Calculated properties

hafnium(IV) oxide (space group Pca2₁), H–H complex (Hᵢ–Hᵢ), charge +1, spin 1/2, about C1 symmetry, nucleus: O with 4 Hf at 2.11 to 2.29 Å, 2.66 Å from the atom with the most spin by r²SCAN on HSE06 geometries (remark: this charge is never the stable one; the electron may be partly the host's own) => eQV_zz/h at the ¹⁷O nucleus 1.02 MHz, Voronoi atomic spin population ρ 0.071 electrons